Simulation summary

ZrSiO4 in I41/amd, Ru diffusing interstitially, zircon-type, 2+ charge state by r2SCAN (remark: At the highest saddle the closed shell isn't the lowest electronic state; If the spin changes on the way, to 2 unpaired electrons, the barrier in r2SCAN could be as low as 1.82 eV; If the spin changes on the way, to 2 unpaired electrons, the barrier in HSE06 could be as low as 1.93 eV) → migration barrier (along [0 0 1]) 2.08 eV, upper bound on the migration barrier (in all three dimensions) 3.97 eV
Sr3Rh8B6 in Fmmm, (001) surface, ending in half a plane of Rh over Sr by r2SCAN → work function 3.12 eV
LaZn2Al2(112) in I4/mmm, outermost layer Zn, subsurface LaAl2 by r2SCAN → work function 3.67 eV
BeZnGe2As4 in I-42m, Li atom occupying a Be lattice site (LiBe), optimal growth conditions for forming the defect by r²SCAN with HSE06 band edges → formation energy with Fermi level in mid gap 0.99 eV
Heusler Pd2MnGe in Fm-3m, (100) surface, ending in half a plane of Pd over MnGe by r2SCAN → surface energy 1.40 J/m2
Fe2Co3Ni2(100) in C2/m, outermost layer Fe, subsurface Co by r2SCAN → work function 4.09 eV
ZnGe0.75Si0.25As2 in I-42d, random alloy by HSE06 → gaps to the conduction edge at other points (zone-boundary point k = (0.5, 0.5, 0)) 1.45 eV
Ba2Si3O8 in P21, Al atom occupying a Si lattice site (AlSi), Wyckoff 2a (0.47, 0.53, 0.81), at the chemical potential limit that most favors the defect by r²SCAN with HSE06 band edges → formation energy with Fermi level in mid gap 0.32 eV
hexagonal La2O3 in P-3m1, N on O's site next to Y on La's site by HSE06 (remark: the host may rearrange around N_O–Y_La(+2)) → net spin moment (charge +2) 1 μB
Y2Pt(100) in Pnma, outermost layer Y, subsurface Y and Pt by r2SCAN → work function 2.73 eV
AgAlTe2 in I-42d, neutral Ag vacancy (VAg), Ag-rich growth conditions by r²SCAN+rVV10 → unrelaxed formation energy 0.89 eV
TaRuAs in F-43m, N atom occupying an As lattice site (NAs), optimal growth conditions for forming the defect by r²SCAN with HSE06 band edges (remark: further charges may be stable) → formation energy with Fermi level in mid gap 6.17 eV
Ti3Rh2Pt(131) in Cmmm, outermost layer Ti3Rh2Pt, subsurface Ti3Rh2Pt by r2SCAN → tensile surface stress averaged over directions 2.3 N/m
Ba6SrZr(BO3)6 in R-3, K atom occupying a Ba lattice site (KBa), optimal growth conditions for forming the defect by r²SCAN with HSE06 band edges (remark: further charges may be stable) → formation energy with Fermi level in mid gap -0.44 eV
MgZn2O3 in Imm2, Zn vacancy by r²SCAN with HSE06 band edges → zero phonon line (electron capture at charge -1) 1.00 eV, relaxation energy (electron capture at charge -1) 0.71 eV, mean phonon energy (electron capture at charge -1) 57 meV, lower bound on the Huang Rhys factor (electron capture at charge -1) 12.4, classical barrier to nonradiative capture (electron capture at charge -1) 0.03 eV
parkerite-type Rh3Bi2Se2(001), outermost layer 2 Se, subsurface RhBi by r2SCAN → tensile surface stress averaged over directions 0.8 N/m